Computed values

Calculations on the Ru (10-13) grain boundary with substitutional S at both the loose and tight sites with PET-MAD (a learned potential) yield a segregation energy normalized by the number of defects of -0.698 eV and a grain boundary excess volume of 1.09 Å. Calculations on the monolayer Ru/Pt(111) surface with oxygen adsorbed from 25 L of O2 at 450 K with kinetic Monte Carlo on r2SCAN (VASP) yield a Θ(O) of 0.42 ML. Calculations on O on Co(0001) under -3% strain with the mean of r2SCAN and BEEF-vdW yield an adsorption energy E_ads of O at 1/4 monolayer of -2.43 eV, a differential adsorption energy of oxygen on going from 1/4 to 1/2 monolayer of -1.42 eV, a differential E_ad of O (θ from 1/2 to 1 ML) of -0.44 eV, an O–surface stretching frequency at 1/4 ML of 523 1/cm and a swap energy of the two topmost layers of the oxygen-covered surface of 0.00 eV/atom. Calculations on variant 2 of the Ru (21-30) GB with PET-MAD (a learned potential) yield a specific grain-boundary energy of 1.61 J/m^2 and a grain boundary excess volume of 0.207 Å. Calculations on a Σ11(113) grain boundary in Cu with B in hole 1 and Si for its tight atom with r2SCAN (our DFT code, relaxing) yield a segregation energy normalized by the number of defects of -0.228 eV, a specific grain-boundary energy of -0.33 J/m^2, a grain boundary excess volume of 1.68 Å and a specific resistance AR of 0.9088 fΩ m². With RPA (GPAW), we obtain for O-covered Os(0001) an adsorption energy E_ads of O at 1/4 monolayer of -2.49 eV, a differential adsorption energy of oxygen on going from 1/4 to 1/2 monolayer of -2.25 eV and a differential E_ad of O (θ from 1/2 to 1 ML) of -1.51 eV. Calculations on bismuth migrating through the Si⁰-Si³⁺-O linkage (entry 19, Si-Si distance 2.35 Å, Si-O-Si bond angle 140°) of a rough SiO2/Si(001) interface strained by +6.0% with PET-MAD (a learned potential) yield a formation energy (reference: atom in c-Si) of 2.12 eV and a diffusion barrier of 0.384 eV. Calculations on the Σ11(332) tungsten grain boundary co-doped with boron and oxygen at interstitial positions 2 and 3 respectively and with silicon substituting on its largest-volume host site with r²SCAN yield a segregation energy normalized by the number of defects of -2.07 eV, a specific grain-boundary energy of -1.65 J/m^2, a grain boundary excess volume of 1.21 Å and a specific resistance AR of 1.473 fΩ m². With PET-MAD (a learned potential), we obtain for a (11-22) grain boundary in Ru with C in hole 1 and O in hole 3 a segregation energy normalized by the number of defects of -0.61 eV, a specific grain-boundary energy of -0.289 J/m^2 and a grain boundary excess volume of 0.613 Å. Calculations on the Si³⁺→O→Ge_Si migration path of As at the (001) Si–SiO2 interface (structure B, Ge at the Si⁴⁺ position, across #10, θ(Si-O-Si) = 138°) with PET-MAD (a learned potential) yield a net energy change on hopping of -1.21 eV and a diffusion barrier of 0.505 eV. With HSE06 (VASP, unrelaxed), we obtain for the aluminum impurity occupying silicon site 3 in plane 5, surrounded by 4 Si, at an amorphous Ti0.50Si0.50 contact on silicon (wide sample 3) an E_seg relative to the bulk of -0.964 eV and a ΔΦ_Bn of 0.464 eV. Calculations on the Se impurity occupying Si site 10 in the amorphous Ti0.50Si0.50 contact film on Si (sample 24, neighbouring atoms: 5 Ti and 4 Si) with HSE06 + SOC yield an E_seg relative to the bulk of -1.49 eV and a ΔΦ_Bn of -0.0366 eV. With PET-MAD (a learned potential), we obtain for a Σ = 5 (310) boundary in molybdenum containing oxygen in interstitial void 1 a segregation energy normalized by the number of defects of -2.05 eV, a specific grain-boundary energy of -0.446 J/m^2 and a grain boundary excess volume of 0.346 Å. With PET-MAD (a learned potential), we obtain for Si migration along C–O–Si⁴⁺ at the Si(001)/SiO2 interface (C substituting for Si²⁺, model A, crossing 3, ∠Si–O–Si = 126°) a formation energy (reference: atom in c-Si) of 0.804 eV and a net energy change on hopping of 1.28 eV. With PET-MAD (a learned potential), we obtain for O on V–Ni–V(110) under -4.9% strain an adsorption energy E_ads of O at 1/4 monolayer of -5.99 eV, a differential adsorption energy of oxygen on going from 1/4 to 1/2 monolayer of -5.42 eV, a differential E_ad of O (θ from 1/2 to 1 ML) of -4.07 eV and an O–surface stretching frequency at 1/4 ML of 513 1/cm. Calculations on O2 on Re(0001) with 3/8 ML of preadsorbed O next to the pair with r2SCAN (VASP) yield a barrier to O2 dissociation of 0.00 eV, a dissociative adsorption energy of O2 of -6.82 eV and a work function prior to adsorption of O2 of 5.40 eV. Calculations on chemisorbed O on 1 ML Hf/Ru(0001) with PET-MAD (a learned potential) yield an adsorption energy E_ads of O at 1/4 monolayer of -6.24 eV, a differential adsorption energy of oxygen on going from 1/4 to 1/2 monolayer of -4.67 eV, a differential E_ad of O (θ from 1/2 to 1 ML) of -4.44 eV and an O–surface stretching frequency at 1/4 ML of 574 1/cm. With a tunnelling model on r2SCAN (our DFT code, unrelaxed), we obtain for In for Si in plane 2 (site 1, with 4 Si as neighbours) at a contact of amorphous Ti0.33Si0.67 on Si, sample 2 a log10(contact resistivity in ohm-cm²) of -9.26. Calculations on Se for Ge in plane 1 (site 3, with 2 Ti and 3 Ge as neighbours) at a contact of amorphous Ti0.50Ge0.50 on Ge, sample 1 with PET-MAD (a learned potential, unrelaxed) yield an E_seg relative to the bulk of -1.56 eV. With PET-MAD (a learned potential), we obtain for oxygen on a monolayer of Al on Mo(110) at -2.5% strain an adsorption energy E_ads of O at 1/4 monolayer of -5.35 eV, a differential adsorption energy of oxygen on going from 1/4 to 1/2 monolayer of -5.09 eV, a differential E_ad of O (θ from 1/2 to 1 ML) of -6.00 eV and an O–surface stretching frequency at 1/4 ML of 381 1/cm. Calculations on the arsenic impurity occupying silicon site 7 in plane 5, surrounded by 4 Si, at an amorphous Ti0.50Si0.50 contact on silicon (wide sample 1) with r²SCAN yield a dopant-induced volume change of -0.787 Å³, a residual energy following removal of the dopant impurity of -0.00032 eV and an unsigned residual change in volume following dopant removal of 0.090 Å³. With r2SCAN (VASP, relaxed), we obtain for the P-for-Si substitution in layer 3 of a-Ti0.33(Si,Ge)0.67/Si0.5Ge0.5 interface sample 3 (site 1, NN: 1 Ge + 3 Si) an E_seg relative to the bulk of -0.654 eV, a ΔΦ_Bn of -0.765 eV and a dopant-induced volume change of -3.08 Å³. With r²SCAN, we obtain for C for Ge in the film (site 1, with 3 Ti and 3 Ge as neighbours) at a contact of amorphous Ti0.50(Si,Ge)0.50 on Si0.5Ge0.5, sample 2 a dopant-induced volume change of -11.2 Å³, a residual energy following removal of the dopant impurity of 0.0066 eV and an unsigned residual change in volume following dopant removal of 1.3 Å³. With HSE06 + SOC, we obtain for the Si/amorphous Co0.50Si0.50 interface (sample 1) with In in place of Si at site 2 of layer 1 (neighboring atoms: 3 Co and 4 Si) an E_seg relative to the bulk of -0.929 eV and a ΔΦ_Bn of -0.0108 eV. With PET-MAD (a learned potential), we obtain for oxygen on a monolayer of Pb on Pb on Y(0001) at +2.5% strain an adsorption energy E_ads of O at 1/4 monolayer of -2.54 eV, a differential adsorption energy of oxygen on going from 1/4 to 1/2 monolayer of -2.79 eV, a differential E_ad of O (θ from 1/2 to 1 ML) of -2.28 eV and an O–surface stretching frequency at 1/4 ML of 246 1/cm. With the mean of r2SCAN and BEEF-vdW, we obtain for O2 on Pd(111) with 3/8 ML of preadsorbed O next to the pair a barrier to O2 dissociation of 1.2 eV, a dissociative adsorption energy of O2 of 0.104 eV and a work function prior to adsorption of O2 of 6.20 eV. With r2SCAN (our DFT code, relaxing), we obtain for a (11-22) grain boundary in Ru with C in hole 2 and C in hole 3 a segregation energy normalized by the number of defects of -0.909 eV, a specific grain-boundary energy of -0.437 J/m^2 and a grain boundary excess volume of 0.417 Å. With a tunnelling model on r2SCAN (VASP, relaxed, spin orbit: False), we obtain for the In-for-Si substitution in layer 4 of a-Ti0.50(Si,Ge)0.50/Si0.5Ge0.5 interface sample 3 (site 1, NN: 1 Ge + 3 Si) a log10(contact resistivity in ohm-cm²) of -9.35. Calculations on the P jump along Si(0)-Si(II)-O in model E of the Si(110)–SiO2 interface strained by +3.0% (entry no. 30, Si-Si distance 2.35 Å, Si-O-Si angle 138°) with PET-MAD (a learned potential) yield a formation energy (reference: atom in c-Si) of 2.43 eV and a net energy change on hopping of 0.0734 eV. With r2SCAN (VASP, on a learned potential's structure), we obtain for the O–Si⁴⁺–O hop of B around site 14 (∠Si–O–Si = 120° and 162°) in a-SiO2 with one V_O a net energy change on hopping of -1.78 eV and a diffusion barrier of 0.81 eV. With PET-MAD (a learned potential), we obtain for the hop of one oxygen atom along Ge–Si²⁺–CH2, where Ge substitutes for Si⁰ and CH2 for a bridging O, in model C of the Si(111)/SiO2 interface (entry 45, Si–Si distance of 2.42 Å and Si–O–Si bond angle of 139°) a net energy change on hopping of 1.33 eV and a diffusion barrier of 3.88 eV. Calculations on As for Si in the film (site 7, with 7 Ti, 2 Ge and 1 Si as neighbours) at a contact of amorphous Ti0.50(Si,Ge)0.50 on Si0.5Ge0.5, wide sample 3 with a tunnelling model on HSE06 (our DFT code, unrelaxed) yield a log10(contact resistivity in ohm-cm²) of -8.86.